First-principles data

Compound & Symmetry & Theory & Remark & Result \\
\hline
Pt2TiO6 & Pbcn, No. 60 & r2SCAN+U & - & lattice thermal conductivity along a at 300 K by the Boltzmann equation in r2SCAN+U 27.77 W/(m K); lattice thermal conductivity along b at 300 K by the Boltzmann equation in r2SCAN+U 20.14 W/(m K); lattice thermal conductivity along c at 300 K by the Boltzmann equation in r2SCAN+U 31.98 W/(m K); lattice thermal conductivity in its best direction at 300 K by the Boltzmann equation in r2SCAN+U 31.98 W/(m K); free path beyond which half of the heat is carried at 300 K by the Boltzmann equation in r2SCAN+U 139.8 nm; mean lattice thermal conductivity with one isotope of each element at 300 K by the Boltzmann equation in r2SCAN+U 26.94 W/(m K) \\
AgCuO2 & P2/m & r2SCAN+U & without scattering by electrons or spins & lattice thermal conductivity along a at 300 K by the Boltzmann equation in r2SCAN+U 12.13 W/(m K); lattice thermal conductivity along b at 300 K by the Boltzmann equation in r2SCAN+U 7.39 W/(m K); lattice thermal conductivity along c at 300 K by the Boltzmann equation in r2SCAN+U 14.39 W/(m K); lattice thermal conductivity in its best direction at 300 K by the Boltzmann equation in r2SCAN+U 20.12 W/(m K); mean lattice thermal conductivity with one isotope of each element at 300 K by the Boltzmann equation in r2SCAN+U 11.85 W/(m K) \\
Ni6O7 & P-1, No. 2 & r2SCAN+U & without scattering by spins & lattice thermal conductivity along a at 300 K by the Boltzmann equation in r2SCAN+U 10.34 W/(m K); lattice thermal conductivity along b at 300 K by the Boltzmann equation in r2SCAN+U 10.31 W/(m K); lattice thermal conductivity along c at 300 K by the Boltzmann equation in r2SCAN+U 8.34 W/(m K); lattice thermal conductivity in its best direction at 300 K by the Boltzmann equation in r2SCAN+U 10.49 W/(m K); mean lattice thermal conductivity with one isotope of each element at 300 K by the Boltzmann equation in r2SCAN+U 9.83 W/(m K) \\
LiCo4GaO8 & P6_3mc, No. 186 & r2SCAN+U & - & lattice thermal conductivity along a at 300 K by the Boltzmann equation in r2SCAN+U 48.31 W/(m K); lattice thermal conductivity along b at 300 K by the Boltzmann equation in r2SCAN+U 48.31 W/(m K); lattice thermal conductivity along c at 300 K by the Boltzmann equation in r2SCAN+U 40.86 W/(m K); lattice thermal conductivity in its best direction at 300 K by the Boltzmann equation in r2SCAN+U 48.31 W/(m K); free path beyond which half of the heat is carried at 300 K by the Boltzmann equation in r2SCAN+U 157.2 nm; mean lattice thermal conductivity with one isotope of each element at 300 K by the Boltzmann equation in r2SCAN+U 46.46 W/(m K) \\
corundum-type Co4Nb2O9 & - & r2SCAN+U & without scattering by spins & lattice thermal conductivity along a at 300 K by the Boltzmann equation in r2SCAN+U 4.48 W/(m K); lattice thermal conductivity along b at 300 K by the Boltzmann equation in r2SCAN+U 4.48 W/(m K); lattice thermal conductivity along c at 300 K by the Boltzmann equation in r2SCAN+U 4.35 W/(m K); lattice thermal conductivity in its best direction at 300 K by the Boltzmann equation in r2SCAN+U 4.48 W/(m K); mean lattice thermal conductivity with one isotope of each element at 300 K by the Boltzmann equation in r2SCAN+U 4.45 W/(m K) \\
MgNi2O4 & I41/amd & r2SCAN+U & without scattering by spins & lattice thermal conductivity along a at 300 K by the Boltzmann equation in r2SCAN+U 24.12 W/(m K); lattice thermal conductivity along b at 300 K by the Boltzmann equation in r2SCAN+U 24.12 W/(m K); lattice thermal conductivity along c at 300 K by the Boltzmann equation in r2SCAN+U 18.67 W/(m K); lattice thermal conductivity in its best direction at 300 K by the Boltzmann equation in r2SCAN+U 24.12 W/(m K); mean lattice thermal conductivity with one isotope of each element at 300 K by the Boltzmann equation in r2SCAN+U 22.73 W/(m K) \\
Ag3Cu8AuO6 & P-1, No. 2 & r2SCAN+U & - & lattice thermal conductivity along a at 300 K by the Boltzmann equation in r2SCAN+U 1.76 W/(m K); lattice thermal conductivity along b at 300 K by the Boltzmann equation in r2SCAN+U 1.62 W/(m K); lattice thermal conductivity along c at 300 K by the Boltzmann equation in r2SCAN+U 1.66 W/(m K); lattice thermal conductivity in its best direction at 300 K by the Boltzmann equation in r2SCAN+U 1.96 W/(m K); free path beyond which half of the heat is carried at 300 K by the Boltzmann equation in r2SCAN+U 4.3 nm; mean lattice thermal conductivity with one isotope of each element at 300 K by the Boltzmann equation in r2SCAN+U 1.63 W/(m K) \\
Na3AgCu4O8 & Pmm2 & r2SCAN+U & - & lattice thermal conductivity along a at 300 K by the Boltzmann equation in r2SCAN+U 1.73 W/(m K); lattice thermal conductivity along b at 300 K by the Boltzmann equation in r2SCAN+U 7.44 W/(m K); lattice thermal conductivity along c at 300 K by the Boltzmann equation in r2SCAN+U 1.38 W/(m K); lattice thermal conductivity in its best direction at 300 K by the Boltzmann equation in r2SCAN+U 7.44 W/(m K); free path beyond which half of the heat is carried at 300 K by the Boltzmann equation in r2SCAN+U 3.7 nm; mean lattice thermal conductivity with one isotope of each element at 300 K by the Boltzmann equation in r2SCAN+U 3.56 W/(m K) \\
Mg15NiO16 & P4/mmm, No. 123 & r2SCAN+U & without scattering by spins & lattice thermal conductivity along a at 300 K by the Boltzmann equation in r2SCAN+U 36.39 W/(m K); lattice thermal conductivity along b at 300 K by the Boltzmann equation in r2SCAN+U 36.39 W/(m K); lattice thermal conductivity along c at 300 K by the Boltzmann equation in r2SCAN+U 39.81 W/(m K); lattice thermal conductivity in its best direction at 300 K by the Boltzmann equation in r2SCAN+U 39.81 W/(m K); mean lattice thermal conductivity with one isotope of each element at 300 K by the Boltzmann equation in r2SCAN+U 39.74 W/(m K) \\
Mg15CoO16 & P4/mmm, No. 123 & r2SCAN+U & without scattering by spins & lattice thermal conductivity along a at 300 K by the Boltzmann equation in r2SCAN+U 35.20 W/(m K); lattice thermal conductivity along b at 300 K by the Boltzmann equation in r2SCAN+U 35.20 W/(m K); lattice thermal conductivity along c at 300 K by the Boltzmann equation in r2SCAN+U 33.20 W/(m K); lattice thermal conductivity in its best direction at 300 K by the Boltzmann equation in r2SCAN+U 35.20 W/(m K); mean lattice thermal conductivity with one isotope of each element at 300 K by the Boltzmann equation in r2SCAN+U 36.44 W/(m K) \\
Fe4O3F5 & Cmcm, No. 63 & r2SCAN+U & without scattering by spins & lattice thermal conductivity along a at 300 K by the Boltzmann equation in r2SCAN+U 5.86 W/(m K); lattice thermal conductivity along b at 300 K by the Boltzmann equation in r2SCAN+U 8.26 W/(m K); lattice thermal conductivity along c at 300 K by the Boltzmann equation in r2SCAN+U 6.52 W/(m K); lattice thermal conductivity in its best direction at 300 K by the Boltzmann equation in r2SCAN+U 8.26 W/(m K); mean lattice thermal conductivity with one isotope of each element at 300 K by the Boltzmann equation in r2SCAN+U 6.89 W/(m K) \\
Cs5Tl3Ni8Cr12O48 & R3, No. 146 & r2SCAN+U & without scattering by spins & lattice thermal conductivity along a at 300 K by the Boltzmann equation in r2SCAN+U 0.76 W/(m K); lattice thermal conductivity along b at 300 K by the Boltzmann equation in r2SCAN+U 0.76 W/(m K); lattice thermal conductivity along c at 300 K by the Boltzmann equation in r2SCAN+U 0.75 W/(m K); lattice thermal conductivity in its best direction at 300 K by the Boltzmann equation in r2SCAN+U 0.76 W/(m K); mean lattice thermal conductivity with one isotope of each element at 300 K by the Boltzmann equation in r2SCAN+U 0.76 W/(m K) \\
FeSbO4 & Pbcn, No. 60 & r2SCAN+U & without scattering by spins & lattice thermal conductivity along a at 300 K by the Boltzmann equation in r2SCAN+U 7.94 W/(m K); lattice thermal conductivity along b at 300 K by the Boltzmann equation in r2SCAN+U 7.67 W/(m K); lattice thermal conductivity along c at 300 K by the Boltzmann equation in r2SCAN+U 8.90 W/(m K); lattice thermal conductivity in its best direction at 300 K by the Boltzmann equation in r2SCAN+U 8.90 W/(m K); mean lattice thermal conductivity with one isotope of each element at 300 K by the Boltzmann equation in r2SCAN+U 8.22 W/(m K) \\
Mn2InO5 & Pbam & r2SCAN+U & without scattering by spins & lattice thermal conductivity along a at 300 K by the Boltzmann equation in r2SCAN+U 3.88 W/(m K); lattice thermal conductivity along b at 300 K by the Boltzmann equation in r2SCAN+U 5.13 W/(m K); lattice thermal conductivity along c at 300 K by the Boltzmann equation in r2SCAN+U 7.35 W/(m K); lattice thermal conductivity in its best direction at 300 K by the Boltzmann equation in r2SCAN+U 7.35 W/(m K); mean lattice thermal conductivity with one isotope of each element at 300 K by the Boltzmann equation in r2SCAN+U 5.50 W/(m K) \\
Ni9O10 & P-1, No. 2 & r2SCAN+U & without scattering by spins & lattice thermal conductivity along a at 300 K by the Boltzmann equation in r2SCAN+U 12.89 W/(m K); lattice thermal conductivity along b at 300 K by the Boltzmann equation in r2SCAN+U 13.37 W/(m K); lattice thermal conductivity along c at 300 K by the Boltzmann equation in r2SCAN+U 10.61 W/(m K); lattice thermal conductivity in its best direction at 300 K by the Boltzmann equation in r2SCAN+U 13.40 W/(m K); mean lattice thermal conductivity with one isotope of each element at 300 K by the Boltzmann equation in r2SCAN+U 12.42 W/(m K) \\
Zn2W3O8 & P213 & r2SCAN+U & - & lattice thermal conductivity along a at 300 K by the Boltzmann equation in r2SCAN+U 7.31 W/(m K); lattice thermal conductivity along b at 300 K by the Boltzmann equation in r2SCAN+U 7.31 W/(m K); lattice thermal conductivity along c at 300 K by the Boltzmann equation in r2SCAN+U 7.31 W/(m K); lattice thermal conductivity in its best direction at 300 K by the Boltzmann equation in r2SCAN+U 7.31 W/(m K); free path beyond which half of the heat is carried at 300 K by the Boltzmann equation in r2SCAN+U 129.9 nm; mean lattice thermal conductivity with one isotope of each element at 300 K by the Boltzmann equation in r2SCAN+U 7.35 W/(m K) \\